Calculated properties

Calculations on titanium dichloride (space group #166) with HSE06+D3 yield a theoretical least direct gap of 2.62 eV and a density of 3.03 g/cm³. As measured, TiCl2 (P-3m1) has a density of 3.13 g/cm³ (298 K).

Calculations on BiCs₅O₅ (space group #8) with HSE06 yield a theoretical least direct gap of 2.74 eV.

With HSE06, we obtain for gallium arsenate (space group #109) a theoretical least direct gap of 2.39 eV.

Calculations on CsORb (space group #216) with HSE06 yield a theoretical least direct gap of 1.34 eV.

With HSE06+D3, we obtain for GeHfS₃ (space group #11) a theoretical least direct gap of 1.17 eV and a density of 5.47 g/cm³.

Calculations on aluminum selenide (space group #36) with HSEsol yield a theoretical least direct gap of 3.09 eV, a density of 4.18 g/cm³ and an energy above competing phases of 23 meV/atom. In the lab, Al2Se3 (defect wurtzite, P63mc) shows a density of 3.91 g/cm³. In the lab, Al2Se3 (wurtzite, P63mc) shows a band gap of 3.1 eV (298 K).

With HSE06, we obtain for antiperovskite rubidium auride oxide (space group #221) a theoretical least direct gap of 1.12 eV.

Calculations on Br₂I₂Th (space group #109) with HSE06 yield a theoretical least direct gap of 3.52 eV.

With HSE06, we obtain for Ba3Lu2O5Se (space group P4/mmm) a theoretical least direct gap of 3.62 eV, a density of 7.08 g/cm³ and an energy above competing phases of 8 meV/atom.

Calculations on KO₆SbW (space group #2) with HSE06 yield a theoretical least direct gap of 4.13 eV.

With r2SCAN, we obtain for I₇K₃Sn₂ (space group #139) a theoretical least direct gap of 0.88 eV.

Calculations on Cl₂NbSe₂ (space group #2) with HSE06 yield a theoretical least direct gap of 1.77 eV.

Calculations on B₂BeO₄ (space group #15) with HSE06 yield a theoretical least direct gap of 8.73 eV.

With PBE, we obtain for K3FeO3 (space group C2/m) a theoretical least direct gap of 1.36 eV.

With HSE06, we obtain for Cu2WSe4 (space group I-42m) a theoretical least direct gap of 2.17 eV.

With PBE, we obtain for calcium metaborate (space group #82) a theoretical least direct gap of 6.85 eV.